DFT-PBEsol gives orthorhombic SrCaSn (Pnma, #62) a ΔH<sub>f</sub> of -0.7 eV/atom.
HISS gives tetragonal ZrMoZn<sub>6</sub> (P4/mmm, #123) a computed bandgap of 0.0 eV.
DFT (LDA) gives NbAg2Cu (P4/mmm) (on the lattice of NbRu2Cu) (remark: doubtful: a missing or small moment may come from starting with too little spin, or none) a net spin moment of 0.0 μB per atom.
DFT-r2SCAN predicts that monoclinic ZnCu2GeS3Te (Cm, #8) has a ΔH<sub>f</sub> of -0.5 eV/atom.
DFT-PBEsol gives monoclinic CaPtAs<sub>2</sub>O<sub>8</sub> (C2/m, #12) ((001)-plane biaxial strain: -1%) a total energy per atom referenced to zero strain of 0.926 meV per atom and a mean in-plane stress (negative in compression) of -1.133 GPa.
r²SCAN+D3(BJ) predicts that monoclinic SbSeBr (P2<sub>1</sub>/m, #11) has an average volume per atom of 31 Å³/atom.
DFT-r2SCAN predicts that tetragonal TaZnGa<sub>2</sub> (P4/mmm, #123) has a calculated density of 10.48 g cm⁻³, a ⟨d<sub>NN</sub>⟩ of 2.771 Å, an a-axis lattice constant of 3.980 Å, a c lattice constant of 3.857 Å and a ⟨d<sub>NN</sub>⟩ (Ga site, 12-fold coordination) of 2.786 Å.
BEEF-vdW predicts that tetragonal CaLa<sub>2</sub>Li<sub>3</sub> (P4/mmm, #123) has an average volume per atom of 30 Å³/atom.